Simulation summary

r2SCAN+SOC predicts that a (1 1 0)-oriented ScZr3Cu4 surface (space group P4/mmm, #123) (6.8 Å film) has a DOS within ~0.2 eV of EF of 1.085 states/eV per atom.
PBEsol gives a (0 0 1)-oriented TaW2Mo8 surface (space group C2/m, #12) (11.9 Å film) a DOS within ~0.2 eV of EF of 0.682 states/eV per atom.
r2SCAN+D3(BJ) predicts that a (10-10)-oriented SrIrZn2 surface (space group P63/mmc, #194) (7.4 Å film) (remark: doubtful) has a DOS within ~0.2 eV of EF of 0.346 states/eV per atom.
HSE06 gives a (0 0 1)-oriented Ti2ZnO surface (space group Cmcm, #63) (6.2 Å film) a DOS within ~0.2 eV of EF of 0.428 states/eV per atom.
PBEsol gives a (10-11)-oriented Co2PtNi2 surface (space group R-3m, #166) (4.4 Å film) a DOS within ~0.2 eV of EF of 1.514 states/eV per atom, a spin polarization near EF of -73.34 % and a max. atomic spin moment ms of 1.946 μ_B.
HSE06 predicts that a (1 1 0)-oriented MgIr4 surface (space group I4/m, #87) (12.9 Å film) has a DOS within ~0.2 eV of EF of 0.536 states/eV per atom.
r2SCAN predicts that the (0001) surface of VAu3 (space group P63/mmc) (9.2 Å film) (remark: not the ground state) has a DOS within ~0.2 eV of EF of 0.705 states/eV per atom, a spin polarization near EF of 48.34 % and a max. atomic spin moment ms of 2.610 μ_B.
PBEsol gives a (11-20)-oriented GePbC surface (space group P-3m1, #164) (3.9 Å film) (remark: doubtful) a DOS within ~0.2 eV of EF of 0.210 states/eV per atom.
rMS-RPBEl gives a (10-11)-oriented FeRh4Si2 surface (space group R-3m, #166) (3.5 Å film) a DOS within ~0.2 eV of EF of 0.602 states/eV per atom and a max. atomic spin moment ms of 3.168 μ_B.
r2SCAN predicts that a (1 1 0)-oriented Ti4Pt5Zn surface (space group P4/mmm, #123) (7.9 Å film) has a DOS within ~0.2 eV of EF of 0.866 states/eV per atom.
OFR2 gives PuOI (space group P4/nmm) (remark: doubtful) a DOS within ~0.2 eV of EF of 1.639 states/eV per atom and a spin polarization near EF of 100 %.
r2SCAN+SOC gives a (1 0 0)-oriented HgSn3SbAs surface (space group P21/m, #11) (8.7 Å film) a DOS within ~0.2 eV of EF of 0.348 states/eV per atom.